{"compound": "ZrTeS2", "space_group": "No. 11", "method": "DFT-HSE06", "calculated minimum direct energy gap [eV]": 0.82, "calculated band gap with SOC [eV]": 0.60, "calculated smallest direct gap including spin–orbit coupling (SOC) [eV]": 0.85}
{"compound": "NaAc2InS5", "space_group": "No. 36", "method": "DFT-r2SCAN", "nearest-neighbour bond length d(In–S) [angstrom]": 2.46, "nearest-neighbour bond length d(Na–S) [angstrom]": 2.73, "nearest-neighbour bond length d(Ac–S) [angstrom]": 2.94}
{"compound": "Ti2Mo4In3C3", "space_group": "No. 15", "method": "DFT-r2SCAN", "plasma frequency [eV]": 2.49, "v_F,rms [×10⁵ m/s]": 2.70, "ρλ [×10⁻¹⁶ Ω m²]": 22.4, "minimum unscreened plasma frequency [eV]": 2.00, "maximum plasma frequency [eV]": 2.84, "resistivity–mean free path product along the best axis [×10⁻¹⁶ Ω m²]": 18.1}
{"compound": "K3NaAg2Sb2", "space_group": "No. 6", "method": "r2SCAN+rVV10", "average Bader volume of K [Å^3]": 23.3, "average Bader volume of Na [Å^3]": 12.6, "average Bader volume of Ag [Å^3]": 32.7, "average Bader volume of Sb [Å^3]": 52.2}
{"compound": "NiRh", "space_group": "No. 12", "method": "DFT-r2SCAN", "nearest-neighbour bond length d(Ni–Rh) [angstrom]": 2.55}
{"compound": "Y(SeO3)F", "space_group": "P-1", "method": "DFT-HSE06", "calculated band-gap energy [eV]": 5.70}
{"compound": "BiPt2Te2", "space_group": "No. 194", "method": "r2SCAN+rVV10", "volume-normalised absorption cross-section of a small spherical particle in water over 400–700 nm [μm²/μm³]": 16, "volume-normalised absorption cross-section of a small spherical particle in water over 700–1350 nm [μm²/μm³]": 4.9}
{"compound": "Li3La2NpSe6", "space_group": "C2/m", "method": "r2SCAN+rVV10", "formation energy per atom [eV per atom]": -1.87}
{"compound": "Sc4HfAg3", "space_group": "P4/mmm", "method": "DFT-r2SCAN", "calculated band-gap energy [eV]": 0.00}
{"compound": "La2NiMnO6", "space_group": "P21/c", "method": "r2SCAN+U", "second-order elastic constant C44 [GPa]": 71.1, "second-order elastic constant C55 [GPa]": 88.7, "second-order elastic constant C66 [GPa]": 87.2, "second-order elastic constant C15 [GPa]": -3.5, "second-order elastic constant C25 [GPa]": 3.7, "second-order elastic constant C35 [GPa]": -2.0}
{"compound": "MnFe3", "space_group": "No. 225", "method": "DFT-r2SCAN", "Mn 3d electron count per atom (filled states)": 5.8, "occupied Mn 3d band center relative to the Fermi level [eV]": -2.12, "Fe 3d electron count per atom (filled states)": 6.7, "occupied Fe 3d band center relative to the Fermi level [eV]": -2.44}
{"compound": "Rb4HgBi2", "space_group": "No. 166", "method": "r2SCAN+rVV10", "Rb 4p electron count per atom (filled states)": 6.0, "Rb 4p-band center vs. VBM (occupied states) [eV]": -12.08, "Hg 5d electron count per atom (filled states)": 9.9, "Hg 5d-band center vs. VBM (occupied states) [eV]": -7.04, "Bi 6s electron count per atom (filled states)": 1.8, "Bi 6s-band center vs. VBM (occupied states) [eV]": -9.73}